First-principles data

| compound | space group | system | method | result | observed |
|---|---|---|---|---|---|
| Ag2Li2OI2 | I4/mmm, tetragonal | on the lattice of Na2Li2OI2 | GGA-PBEsol | mean distance to the nearest neighbour 2.305 Å; mean distance from the Ag site to its 2 nearest neighbours 2.333 Å | - |
| alpha-Ga2O3 | - | +2% uniaxial strain along [0001], other dimensions held | GGA-PBEsol | mean distance to the nearest neighbour 1.942 Å; shortest distance from Ga to its first shell of neighbours 1.942 Å; longest distance from Ga to its first shell of neighbours 2.094 Å | - |
| Au2PbPSb | Amm2 | +3.6% uniaxial strain along [010], other dimensions held | GGA-PBEsol | mean distance to the nearest neighbour 2.496 Å; shortest distance from Sb to its first shell of neighbours 2.512 Å; longest distance from Sb to its first shell of neighbours 2.578 Å | - |
| CsRbBr8 | Pc, monoclinic | on the lattice of CsRbI8 | GGA-PBE | mean distance to the nearest neighbour 2.783 Å; mean distance from the Br site to its first shell of neighbours 2.594 Å | - |
| HfNb2N3 | C2/m, monoclinic | on the lattice of TaNb2N3 | r²SCAN | mean distance to the nearest neighbour 2.168 Å; mean distance from the Hf site to its 6 nearest neighbours 2.184 Å | - |
| HfPt3S8 | C2/m | on the lattice of HfPt3Se8 | PBE+D3(BJ) | mean distance to the nearest neighbour 2.446 Å; mean distance from the S site to its 3 nearest neighbours 2.476 Å | - |
| Pt2In3 | P-3m1 | - | GGA-PBE | mean distance to the nearest neighbour 2.763 Å; lattice constant a 4.616 Å; lattice constant c 5.633 Å; mean distance from the In site to its first shell of neighbours 3.007 Å | a = 4.53, c = 5.51 Å (D5_13) |
| Hf3Zn | Pmm2, orthorhombic | on the lattice of Ti3Zn | GGA-PBEsol | mean distance to the nearest neighbour 2.768 Å; mean distance from the Hf site to its 12 nearest neighbours 2.819 Å | - |